First-principles data

## diamond cubic Si (space group Fd-3m), interstitial vanadium (V, which isn't a vacancy), charge +1, spin 2, about D2d symmetry, nucleus: Si with 4 Si at 2.35 to 2.41 Å and 1 V at 2.74 Å, 2.74 Å from the atom with the most spin, mean of 4 alike
DD-PBE0 on HSE06 geometries results
remark: the ground state is unsure
net unpaired spin inside the atomic Voronoi polyhedron: 0.086 electrons

## 4H-CSi, pair made of an arsenic-for-silicon substitution and a carbon-site vacancy (As_Si–V_C), 4H polytype, charge 0, spin 1/2, on the hexagonal site of Si and the quasi-cubic site of C, about Cs symmetry, nucleus: Si with 3 C at 1.87 to 1.98 Å, 3.04 Å from the atom with the most spin, mean of 2 alike
DD-PBE0 on HSE06 geometries results
net unpaired spin inside the atomic Voronoi polyhedron: 0.077 electrons

## monoclinic HfO2, pair made of a titanium-for-hafnium substitution and an oxygen-site vacancy (Ti_Hf–V_O), charge -1, spin 1/2, on the O site with 3 Hf at a mean 2.08 Å, about C1 symmetry, nucleus: Ti with 6 O at 2.04 to 2.41 Å, part of the defect and with the most spin
PBEsol on HSE06 geometries results
net unpaired spin inside the atomic Voronoi polyhedron: 0.870 electrons

## zinc-blende SiGe (space group F-43m), vacancy of Si next to interstitial H, an ordered alloy, charge 0, spin 1/2, about Cs symmetry, nucleus: Ge with 3 Si at 2.39 to 2.40 Å, with the most spin
DD-PBE0 on HSE06 geometries results
net unpaired spin inside the atomic Voronoi polyhedron: 0.364 electrons

## quartz (O2Si) (space group P3221), carbon-for-silicon substitution (C_Si), charge +1, spin 1/2, about C1 symmetry, nucleus: Si with 4 O at 1.61 to 1.62 Å, 3.49 Å from the atom with the most spin
r²SCAN on HSE06 geometries results
net unpaired spin inside the atomic Voronoi polyhedron: 0.000 electrons

## beta-N4Si3 (space group P63/m), pair made of a carbon-for-silicon substitution and an oxygen-for-nitrogen substitution (C_Si–O_N), charge 0, spin 1/2, on the N site with 3 Si at a mean 1.73 Å, about Cs symmetry, nucleus: Si with 4 N at 1.72 to 1.76 Å, 2.72 Å from the atom with the most spin, mean of 2 alike
HSE06 results
net unpaired spin inside the atomic Voronoi polyhedron: 0.011 electrons
s-orbital spin population in the atom's PAW sphere: 0.004 electrons
N_p↑ − N_p↓ in the atom's PAW sphere: 0.004 electrons
atomic d spin population ρ_d (PAW sphere): 0.002 electrons